First-principles data

DFT-PBEsol run on Zr₅Al₂C₃ (space group R3̄m, no. 166) finished: density = 5.599 g/cm³, mean distance to the nearest neighbour = 2.425 Å, lattice constant a = 3.303 Å, lattice constant c = 51.44 Å, mean distance from the Zr site to its first shell of neighbours = 2.297 Å
DFT-PBE run on HfN (space group P6₃/mmc, no. 194) finished: density = 13.60 g/cm³, mean distance to the nearest neighbour = 2.275 Å, lattice constant a = 3.155 Å, lattice constant c = 5.452 Å, shortest distance from Hf to another atom = 2.275 Å [expt.: HfN (Fm-3m): density 13840 kg/m³]
DFT-PBEsol run on TiTa (space group R3̄m, no. 166) finished: density = 10.88 g/cm³, mean distance to the nearest neighbour = 2.908 Å, lattice constant a = 2.915 Å, lattice constant c = 14.23 Å, shortest distance from Ti to another atom = 2.908 Å
r2SCAN+D3(BJ) run on SnNbS2Se2 (space group P3m1) finished: density = 5.390 g/cm³, mean distance to the nearest neighbour = 2.593 Å, lattice constant a = 3.532 Å, lattice constant c = 24.74 Å, mean distance from the Nb site to its 6 nearest neighbours = 2.546 Å
DFT-PBEsol run on wurtzite GaSb, started as Cmc21 finished: density = 5.574 g/cm³, mean distance to the nearest neighbour = 2.643 Å, lattice constant a = 4.308 Å, lattice constant c = 7.098 Å, shortest distance from Ga to another atom = 2.643 Å [expt.: GaSb (F-43m): density 5.6137 g/cm³ (single crystal, 298 K)]
DFT-PBE run on BaMgAs (space group I4/mmm, no. 139) finished: density = 4.023 g/cm³, mean distance to the nearest neighbour = 2.817 Å, lattice constant c = 15.23 Å, mean distance from the Mg site to its first shell of neighbours = 2.553 Å
DFT-PBEsol run on FePd (space group R-3m), at 1.5 GPa finished: density = 10.24 g/cm³, mean distance to the nearest neighbour = 2.636 Å, shortest distance from Pd to another atom = 2.636 Å
DFT-PBE run on ZrNbC₂ (space group R3̄m, no. 166) finished: density = 7.153 g/cm³, mean distance to the nearest neighbour = 2.277 Å, lattice constant a = 3.240 Å, lattice constant c = 15.95 Å, mean distance from the Zr site to its 6 nearest neighbours = 2.332 Å
DFT-PBEsol run on La2TiNiS6 (space group Fm-3m) finished: density = 5.005 g/cm³, mean distance to the nearest neighbour = 2.446 Å, lattice constant a = 9.148 Å, mean distance from the Ni site to its 6 nearest neighbours = 2.237 Å
DFT-PBEsol run on In₂NP (space group P4̄m2, no. 115) finished: density = 5.694 g/cm³, mean distance to the nearest neighbour = 2.294 Å, lattice constant a = 3.845 Å, lattice constant c = 5.416 Å, mean distance from the In site to its 4 nearest neighbours = 2.359 Å
DFT (r2SCAN) run on YZn₂ (space group P6₃/mmc, no. 194) finished: density = 6.470 g/cm³, mean distance to the nearest neighbour = 2.819 Å, lattice constant a = 5.497 Å, lattice constant c = 8.616 Å, mean distance from the Zn site to its 6 nearest neighbours = 2.716 Å
DFT (r2SCAN) run on Hf₃Nb₃C₂N₄ (space group C2/m, no. 12), C2/m order with 33% unlike pairs finished: density = 10.89 g/cm³, mean distance to the nearest neighbour = 2.224 Å, lattice constant a = 16.50 Å, lattice constant b = 3.179 Å, lattice constant c = 5.512 Å, β of the conventional cell = 109.4 °
DFT-PBEsol run on MgLu₂S₄ (space group Fd3̄m, no. 227), +2.4% biaxial strain in the (001) plane finished: density = 5.143 g/cm³, mean distance to the nearest neighbour = 2.532 Å, shortest distance from Mg to its first shell of neighbours = 2.487 Å, longest distance from Mg to its first shell of neighbours = 2.487 Å, strain normal to the (001) plane = -3.366 %
DFT-PBEsol run on Ba₂ZrSnO₆ (space group Fm3̄m, no. 225) finished: density = 6.753 g/cm³, mean distance to the nearest neighbour = 2.243 Å, lattice constant a = 8.296 Å, mean distance from the Zr site to its 6 nearest neighbours = 2.079 Å
DFT-PBEsol run on V₄HfCN₄ (space group R3m, no. 160) finished: density = 8.197 g/cm³, mean distance to the nearest neighbour = 2.069 Å, lattice constant a = 2.965 Å, lattice constant c = 35.94 Å, mean distance from the V site to its 6 nearest neighbours = 2.069 Å
DFT-PBE run on TaWMoAl (space group F4̄3m, no. 216) finished: density = 12.46 g/cm³, mean distance to the nearest neighbour = 2.764 Å, lattice constant a = 6.383 Å, mean distance from the Ta site to its 8 nearest neighbours = 2.764 Å
DFT-PBEsol run on Mg2Zn2OF6 (space group Pmmn) finished: density = 4.390 g/cm³, mean distance to the nearest neighbour = 1.976 Å, lattice constant a = 6.623 Å, lattice constant b = 7.094 Å, lattice constant c = 4.981 Å, mean distance from the Zn site to its 7 nearest neighbours = 2.168 Å
DFT-PBEsol run on AlWN₂ (space group P3̄m1, no. 164) finished: density = 10.80 g/cm³, mean distance to the nearest neighbour = 2.058 Å, lattice constant a = 2.821 Å, lattice constant c = 5.331 Å, mean distance from the W site to its 6 nearest neighbours = 2.209 Å
DFT-PBE run on alpha-MoB2 (space group P6/mmm) finished: density = 7.397 g/cm³, mean distance to the nearest neighbour = 1.969 Å, lattice constant a = 3.026 Å, lattice constant c = 3.329 Å, mean distance from the Mo site to its 12 nearest neighbours = 2.413 Å [expt.: density 7.78 g/cm³ (AlB2 type, X-ray density), a = 3.05, c = 3.11 Å (C32)]
DFT-PBE run on PbAu₂ZrSe₄ (space group Imm2, no. 44) finished: density = 7.648 g/cm³, mean distance to the nearest neighbour = 2.656 Å, lattice constant a = 5.239 Å, lattice constant b = 5.678 Å, lattice constant c = 14.72 Å, mean distance from the Pb site to its 5 nearest neighbours = 2.961 Å
DFT-PBEsol run on WSO₆ (space group P4/mmm, no. 123) finished: density = 5.364 g/cm³, mean distance to the nearest neighbour = 1.762 Å, lattice constant a = 3.708 Å, lattice constant c = 7.023 Å, mean distance from the S site to its 6 nearest neighbours = 1.772 Å
DFT-PBEsol run on Sn₂CGe (space group P3m1, no. 156) finished: density = 6.179 g/cm³, mean distance to the nearest neighbour = 2.315 Å, lattice constant a = 3.879 Å, lattice constant c = 6.643 Å, mean distance from the Sn site to its first shell of neighbours = 2.290 Å
DFT (r2SCAN) run on Ta3Nb3Si4 (space group Amm2) finished: density = 9.840 g/cm³, mean distance to the nearest neighbour = 2.533 Å, lattice constant a = 3.503 Å, lattice constant b = 9.491 Å, lattice constant c = 9.481 Å, mean distance from the Si site to its 9 nearest neighbours = 2.621 Å
PBE+D3(BJ) run on ZrSnSe₄ (space group P2/m, no. 10) finished: density = 5.780 g/cm³, mean distance to the nearest neighbour = 2.698 Å, lattice constant a = 5.975 Å, lattice constant b = 3.772 Å, lattice constant c = 6.706 Å, β of the conventional cell = 92.15 °
rev-vdW-DF2 run on GeTe (space group F4̄3m, no. 216) finished: density = 4.402 g/cm³, mean distance to the nearest neighbour = 2.906 Å, lattice constant a = 6.710 Å, shortest distance from Ge to another atom = 2.906 Å [expt.: GeTe (R3m): density 6.14 g/cm³]
DFT-PBE run on TiNbRu₂ (space group Fm3̄m, no. 225) finished: density = 9.311 g/cm³, mean distance to the nearest neighbour = 2.708 Å, lattice constant a = 6.254 Å, mean distance from the Nb site to its 8 nearest neighbours = 2.708 Å
DFT-PBEsol run on MgGaTe2I (space group P2/m) finished: density = 5.047 g/cm³, mean distance to the nearest neighbour = 2.794 Å, lattice constant a = 4.514 Å, lattice constant b = 3.977 Å, lattice constant c = 8.827 Å, β of the conventional cell = 98.65 °
DFT (r2SCAN) run on TaAg (space group P4/nmm, no. 129) finished: density = 13.53 g/cm³, mean distance to the nearest neighbour = 2.793 Å, lattice constant a = 3.403 Å, lattice constant c = 6.121 Å, mean distance from the Ta site to its 14 nearest neighbours = 3.038 Å
r2SCAN+D3(BJ) run on HgBr (space group P6₃mc, no. 186) finished: density = 7.450 g/cm³, mean distance to the nearest neighbour = 2.777 Å, lattice constant a = 3.906 Å, lattice constant c = 9.465 Å, shortest distance from Hg to another atom = 2.777 Å [expt.: HgBr (I4/mmm): density 7.51 g/cm³]
DFT (LDA) run on KAg₂BN₂ (space group I4/mmm, no. 139) finished: density = 5.815 g/cm³, mean distance to the nearest neighbour = 1.933 Å, lattice constant a = 4.033 Å, lattice constant c = 10.31 Å, mean distance from the Ag site to its 4 nearest neighbours = 2.368 Å
DFT (r2SCAN) run on TiPtP₂Cl₂ (space group P2/m, no. 10) finished: density = 5.239 g/cm³, mean distance to the nearest neighbour = 2.303 Å, lattice constant a = 5.738 Å, lattice constant b = 3.772 Å, lattice constant c = 6.183 Å, β of the conventional cell = 117.1 °
DFT (LDA) run on Ga₄PBiSb₂ (space group I4̄, no. 82) finished: density = 6.053 g/cm³, mean distance to the nearest neighbour = 2.475 Å, lattice constant a = 5.936 Å, lattice constant c = 11.87 Å, mean distance from the Bi site to its 4 nearest neighbours = 2.668 Å